First-principles data

| compound | symmetry | case | method | result |
|---|---|---|---|---|
| Y2LuAlO6 | R-3 | +1% biaxial strain in the (10-10) plane | DFT-PBEsol | E_strained − E_unstrained 2.038 meV atom⁻¹; mean in-plane stress (negative in compression) 2.692 GPa |
| NaAlAsH | P63mc, no. 186 | -1% axial strain in the [11-20] direction | DFT-PBEsol | E_strained − E_unstrained 0.499 meV atom⁻¹; longitudinal stress in uniaxial tension (+) or compression (−) -0.870 GPa |
| ordered Mg0.25Zn0.75S0.75Se0.25 | Amm2, no. 38 | -1% equibiaxial strain in (001) | DFT (LDA) | E_strained − E_unstrained 1.072 meV atom⁻¹; mean in-plane stress (negative in compression) -0.849 GPa |
| M'-yttrium orthotantalate | - | [010], [100] shear strain component = +4.5% | DFT-PBEsol | E_strained − E_unstrained 5.562 meV atom⁻¹; shear component of the stress tensor 3.260 GPa |
| A-type yttrium sesquioxide | P-3m1, no. 164 | [0001], [11-20] shear strain component = +1.8% | r2SCAN+D3(BJ) | E_strained − E_unstrained 1.247 meV atom⁻¹; shear component of the stress tensor 1.656 GPa |
| spinel magnesium orthogermanate | - | biaxially strained by +2% in the (001) plane, cell otherwise fixed | DFT-r2SCAN | E_strained − E_unstrained 9.789 meV atom⁻¹; mean in-plane stress (negative in compression) 7.461 GPa |
| Ge3Si5 | R3m | +1.6% uniaxial strain along [0001] | Tersoff (force field) | E_strained − E_unstrained 2.672 meV atom⁻¹; longitudinal stress in uniaxial tension (+) or compression (−) 2.550 GPa |
| TiSiC2 | P63mc | -1.5% biaxial strain in the (10-10) plane | DFT-PBEsol | E_strained − E_unstrained 5.556 meV atom⁻¹; mean in-plane stress (negative in compression) -5.036 GPa |
| ZrP2O6F2 | P-3m1, no. 164 | +3% equibiaxial strain in (0001) | DFT (LDA) | E_strained − E_unstrained 13.48 meV atom⁻¹; mean in-plane stress (negative in compression) 5.765 GPa |
| CsRbGeBr4 | I4mm, no. 107 | +1% equibiaxial strain in (110) | MACE-MPA-0+D3(BJ) (machine-learned potential) | E_strained − E_unstrained 0.648 meV atom⁻¹; mean in-plane stress (negative in compression) 0.265 GPa |
| Zn4InGaO7 | P63/mmc, no. 194 | -2.4% equibiaxial strain in (0001) | DFT-PBEsol | E_strained − E_unstrained 11.98 meV atom⁻¹; mean in-plane stress (negative in compression) -7.054 GPa |
| stannous telluride | R-3m, no. 166 | +1.5% equibiaxial strain in (0001) | r2SCAN+rVV10 | E_strained − E_unstrained 3.559 meV atom⁻¹; mean in-plane stress (negative in compression) 1.121 GPa |